Calculations on substitutional F at a site 2.3 Å below the Ru(10-11) surface with r2SCAN+rVV10 on rescaled rev-vdW-DF2 geometries (remark: the same calculation in rev-vdW-DF2 missed its lab check on pure metals) yield a substitution energy (F taken from gaseous HF minus ½ H2, Ru returned to solid Ru) of 4.41 eV and a segregation energy (from the like site 4.4 Å deep, negative if this site is favored) of 0.00 eV.
Calculations on one hafnium atom incorporated on the titanium sublattice of TiSi at 0.4 Å below the Si/Ti-terminated (210) face (axes b < c < a) with r2SCAN+rVV10 on rescaled rev-vdW-DF2 geometries (remark: the same calculation in rev-vdW-DF2 missed its lab check on pure metals) yield a substitution energy (Hf taken from solid Hf, Ti returned to solid Ti) of 0.10 eV and a segregation energy (from the like site 5.1 Å deep, negative if this site is favored) of 0.02 eV.
Calculations on a single substitutional Rh impurity in the surface plane of Pd(111) with BEEF-vdW on rescaled rev-vdW-DF2 geometries (remark: the same calculation in rev-vdW-DF2 missed its lab check on pure metals) yield a substitution energy (Rh taken from solid Rh, Pd returned to solid Pd) of 0.60 eV and a segregation energy (from the like site 4.5 Å deep, negative if this site is favored) of 0.31 eV.
With r2SCAN+rVV10 on rescaled rev-vdW-DF2 geometries, we obtain for Br_Si in C54-TiSi2(131) (Si/Ti termination, site depth 0.5 Å) (axes a < b < c, Br relaxes off the site) (remark: the same calculation in rev-vdW-DF2 missed its lab check on pure metals; metastable, as the impurity lies lower away from the site) a substitution energy (Br taken from gaseous HBr minus ½ H2, Si returned to solid Si) of -0.01 eV and a segregation energy (from the like site 4.6 Å deep, negative if this site is favored) of -1.89 eV.
With r2SCAN+rVV10 on rescaled rev-vdW-DF2 geometries, we obtain for the Ir_Ti defect 4.0 Å beneath the Al-terminated (110) surface of Al3Ti (remark: the same calculation in rev-vdW-DF2 missed its lab check on pure metals) a substitution energy (Ir taken from solid Ir, Ti returned to solid Ti) of -0.33 eV.
Calculations on sodium in place of an ruthenium atom in amorphous Ru50Ti50 (mean over sites) with RPBE on r2SCAN geometries (remark: not checked against measurements; a learned potential made the glass) yield a substitution energy (against bulk Na and bulk Ru) of 2.70 eV.
Calculations on one tantalum atom incorporated substitutionally on the silicon sublattice of tetragonal MoSi2 at 4.5 Å below the Mo/Si-terminated (110) surface with RPBE on rescaled rev-vdW-DF2 geometries (remark: the same calculation in rev-vdW-DF2 missed its lab check on pure metals) yield a substitution energy (Ta taken from solid Ta, Si returned to solid Si) of 2.14 eV.
Calculations on V on Hf's site in amorphous Hf41Si11N48 (mean over sites) with PBEsol on r2SCAN geometries (remark: not checked against measurements; a learned potential made the glass) yield a substitution energy (against bulk V and bulk Hf) of 2.01 eV.
With RPBE on r2SCAN geometries, we obtain for sodium in place of an tungsten atom in amorphous W39Si23N38 (mean over sites) (remark: not checked against measurements; a learned potential made the glass) a substitution energy (against bulk Na and bulk W) of 0.78 eV.
Calculations on rhenium in place of an hafnium atom in amorphous Hf41Si11N48 (mean over sites) with DFT (r2SCAN) (remark: not checked against measurements; a learned potential made the glass) yield a substitution energy (against bulk Re and bulk Hf) of 4.03 eV.
With RPBE on rescaled rev-vdW-DF2 geometries, we obtain for the Rh_Zr defect 4.3 Å beneath the Si-terminated (021) surface of ZrSi2 (axes c < a < b) (remark: the same calculation in rev-vdW-DF2 missed its lab check on pure metals) a substitution energy (Rh taken from solid Rh, Zr returned to solid Zr) of 2.43 eV and a segregation energy (from the like site 4.6 Å deep, negative if this site is favored) of 0.17 eV.
Calculations on one hydrogen atom incorporated on the rhodium sublattice of RhAl at 4.3 Å below the Al/Rh-terminated (110) face (H sits at the side of the vacancy, whose formation is included) with RPBE on rescaled rev-vdW-DF2 geometries (remark: the same calculation in rev-vdW-DF2 missed its lab check on pure metals) yield a substitution energy (H taken from gaseous ½ H2, Rh returned to solid Rh) of 2.77 eV.
Calculations on sulfur incorporated at one Al lattice site 5.7 Å beneath the NiAl(100) surface (Al-terminated) with RPBE on rescaled rev-vdW-DF2 geometries (remark: the same calculation in rev-vdW-DF2 missed its lab check on pure metals; the clean slab may be magnetic) yield a substitution energy (S taken from gaseous H2S minus H2, Al returned to solid Al) of 2.96 eV.
Calculations on indium in place of an tantalum atom in amorphous Ru37Ta37N26 (mean over sites) with PBEsol on r2SCAN geometries (remark: not checked against measurements; a learned potential made the glass; only 2 sites gave a value) yield a substitution energy (against bulk In and bulk Ta) of 2.80 eV.
Calculations on Zr substituted for one Ti atom 4.2 Å below the TiN(100) surface with rev-vdW-DF2 (remark: this method missed its lab check on pure metals) yield a substitution energy (Zr taken from solid Zr, Ti returned to solid Ti) of 0.54 eV.
Calculations on the Sc_Ta defect 1.3 Å beneath the Al-terminated (110) surface of Al3Ta with BEEF-vdW on rescaled rev-vdW-DF2 geometries (remark: the same calculation in rev-vdW-DF2 missed its lab check on pure metals) yield a substitution energy (Sc taken from solid Sc, Ta returned to solid Ta) of -0.27 eV and a segregation energy (from the like site 4.0 Å deep, negative if this site is favored) of -0.21 eV.
Calculations on one Rh atom filling a single W vacancy 1.2 Å beneath the Si-terminated (112) facet of tetragonal-phase WSi2 with RPBE on rescaled rev-vdW-DF2 geometries (remark: the same calculation in rev-vdW-DF2 missed its lab check on pure metals) yield a substitution energy (Rh taken from solid Rh, W returned to solid W) of -0.66 eV and a segregation energy (from the like site 5.1 Å deep, negative if this site is favored) of -0.70 eV.
With r2SCAN+rVV10 on rescaled rev-vdW-DF2 geometries, we obtain for Zn in place of one Ru atom in the top plane of the Al/Ru-terminated RuAl(110) surface (remark: the same calculation in rev-vdW-DF2 missed its lab check on pure metals; the slab may have a lower magnetic state) a substitution energy (Zn taken from solid Zn, Ru returned to solid Ru) of -0.66 eV and a segregation energy (from the like site 4.2 Å deep, negative if this site is favored) of -1.12 eV.
Calculations on a single Ga-for-Ni substitution 1.6 Å under the mixed Ni–Si termination of NiSi(010) (axes b < a < c) with rev-vdW-DF2 (remark: this method missed its lab check on pure metals; metastable, as a structure with a displaced host atom lies lower) yield a substitution energy (Ga taken from gaseous GaH3 minus 3/2 H2, Ni returned to ferromagnetic solid Ni) of 0.41 eV and a segregation energy (from the like site 5.0 Å deep, negative if this site is favored) of -0.54 eV.
Calculations on sodium in place of an ruthenium atom in amorphous Ru70Ta30 (mean over sites) with DFT (r2SCAN) (remark: not checked against measurements; a learned potential made the glass) yield a substitution energy (against bulk Na and bulk Ru) of 2.73 eV.
With DFT (r2SCAN), we obtain for tantalum in place of an ruthenium atom in amorphous Ru46W28N26 (mean over sites) (remark: not checked against measurements; a learned potential made the glass; only 2 sites gave a value) a substitution energy (against bulk Ta and bulk Ru) of -1.44 eV.
With RPBE on rescaled rev-vdW-DF2 geometries, we obtain for Rh_Ta in ε-TaN(10-11) (N termination, site depth 0.9 Å) (remark: the same calculation in rev-vdW-DF2 missed its lab check on pure metals; a host atom moved far off its site) a substitution energy (Rh taken from solid Rh, Ta returned to solid Ta) of 1.69 eV and a segregation energy (from the like site 3.3 Å deep, negative if this site is favored) of -1.23 eV.
Calculations on Nb-doped stepped Rh(211) (one substitutional dopant in the top plane) with BEEF-vdW on rescaled rev-vdW-DF2 geometries (remark: the same calculation in rev-vdW-DF2 missed its lab check on pure metals) yield a substitution energy (Nb taken from solid Nb, Rh returned to solid Rh) of -1.18 eV and a segregation energy (from the like site 4.5 Å deep, negative if this site is favored) of 0.49 eV.
With RPBE on rescaled rev-vdW-DF2 geometries, we obtain for Zr in place of one Cu atom 2.5 Å below the Cu(110) surface (remark: the same calculation in rev-vdW-DF2 missed its lab check on pure metals) a substitution energy (Zr taken from solid Zr, Cu returned to solid Cu) of 0.13 eV and a segregation energy (from the like site 3.7 Å deep, negative if this site is favored) of -0.31 eV.